anti-ThCr2Si2-type Ce2BiO2 [I4/mmm], (001) surface; r2SCAN+rVV10; surface energy: 1.19 J/m2
La3BiO6 [R-3]; r2SCAN, with faces that a learned potential relaxed and DFT didn't; formation energy of a 5 nm particle, from slabs that a learned potential relaxed and DFT didn't: -2.925 eV per atom
TiRh2Be [Fm-3m], (311) surface; r2SCAN; surface energy: 2.80 J/m2
Y4HgS2 [Cmcm]; PBEsol; shear modulus: 36 GPa; Young's modulus: 93 GPa
beta-WB [Cmcm], face: (1 0 0), rich: B; r2SCAN; surface energy of the lowest termination of (100) at the B-rich limit: 3.36 J/m²; work function of the lowest termination of (100) at the B-rich limit: 5.31 eV
ScRu4Sn3 [I4/mmm]; r2SCAN; density: 10.29 g/cm³; energy above competing phases: -14 meV/atom; cohesive energy: 5.25 eV/atom; states at Fermi level: 0.18 per eV per atom
Hg1 Mg2 Se3 [Cc, #9], Sn incorporated on the Hg sublattice; the study of a defect (r2SCAN, against HSE06's band edges); defect's formation energy in mid-gap, under the growth that favours it: 0.44 eV
Ga2 Sc5 Tl1 [I4/mcm, #140]; r2SCAN+rVV10; bulk modulus: 76 GPa
Mn1 O6 Sn2 [P42/mnm, #136]; r2SCAN+U+rVV10; largest atomic moment: 2.65 μB; magnetisation: 0.35 T; lead of parallel spins over the best other order: 2 meV per magnetic atom
As1 Nb1 O8 Pr2 [I-4m2, #119]; r2SCAN; energy of formation: -2.92 eV/atom
tetradymite-type Bi2TeSe2; r2SCAN+D4; energy of formation: -0.35 eV/atom; vs experiment: formation enthalpy = -128 kJ/mol
Al2 S8 Zn5 [I-4m2, #119]; r2SCAN; calculated band gap: 2.95 eV
manganochromite (manganese(II) chromite); r2SCAN+U; largest atomic moment: 4.02 μB; magnetisation: 0.15 T; lead of parallel spins over the best other order: -25 meV per magnetic atom; vs experiment: saturation moment per atom = 0.171 μB (spinel, 4 K)
Ga1 S3 Se2 Y6 [C2/m, #12]; r2SCAN+rVV10; energy of formation: -1.99 eV/atom
Ga2 P1 Pd8 [C2/m, #12]; r2SCAN; net moment: 0.00 μB/atom
Ag4 Te4 Zr1 [P2/m, #10]; HSE06; calculated least direct gap: 0.31 eV; calculated band gap with spin-orbit coupling: 0.00 eV
Cu2 Hf3 Os1 [P4/mmm, #123]; r2SCAN; volume: 16.9 Å³/atom
Zr4TaAl3 [I4/mcm], (111) surface; r2SCAN; surface energy: 1.98 J/m2
Cl8 H1 P4 Pu8 [R3m, #160]; r2SCAN+rVV10 (remark: the magnetic order is undecided); net moment: 0.00 μB/atom
Hf5ZrN6 [C2/m]; PBEsol; bulk modulus: 282 GPa
Be8 Cd15 O24 Zr1 [P1, #1], (010)-oriented surface; r2SCAN; surface energy: 0.77 J/m2
InGeTe3 [P-31m], scheme: MBD-FI, parts: layers; HSE06+TS (on r2SCAN+rVV10's structures); exfoliation energy in HSE06+TS: 17.8 meV/Å²
Y2Sc3Rh2 [C2/m]; PBEsol; shear modulus: 26 GPa; Young's modulus: 69 GPa
Nb1 Ta3 [P4/mmm, #123]; r2SCAN (remark: 57% if the elements aren't told apart); share of the equilibrium shape on its main form of face: 37 %
Co7 Mn1 Pd24 [Pm-3m, #221]; r2SCAN; energy of formation: -0.04 eV/atom
RuO2 [Pa-3]; r2SCAN; density: 7.76 g/cm³; energy above competing phases: 74 meV/atom; cohesive energy: 5.11 eV/atom; states at Fermi level: 0.41 per eV per atom; vs experiment: RuO2 (P42/mnm): cohesive energy = 5.02 eV per atom (heats of formation); RuO2 (tetragonal, P42/mnm): density = 6.97 g/cm³ (relative density)
Ge1 O4 Ti1 [Cmmm, #65]; r2SCAN+rVV10; volume: 9.8 Å³/atom
sodium niobium oxide [R3c, #161]; the study of doping limits (r2SCAN, against HSE06's band edges); n-type doping limit below the conduction-band bottom: -0.14 eV; p-type doping limit above the valence-band top: 1.65 eV
O2 Sb1 Tl1 [C2/c, #15], (010)-oriented surface; HSE06, as a correction to r2SCAN+rVV10; ionisation energy by HSE06 at the most stable face: 5.02 eV; electron affinity by HSE06: 3.03 eV
Bi15 O24 Y1 [Pm, #6]; r2SCAN; density-of-states mass of the electrons: 0.36 mₑ; density-of-states mass of the holes: 4.26 mₑ; electrons' least distance to the next band, among the states near their edge: 0.49 eV; electron mass in the lightest direction: 0.33 mₑ; electron mass in the heaviest direction: 0.42 mₑ; distance from the electrons' edge to the other spin's: 0.00 eV
Ca2 O8 Zr3 [C2/m, #12]; HSE06; energy of formation: -3.43 eV/atom
Al4 Mn1 Ru5 [P4/mmm, #123]; r2SCAN; mean energy of a set of vacancies: 2.22 eV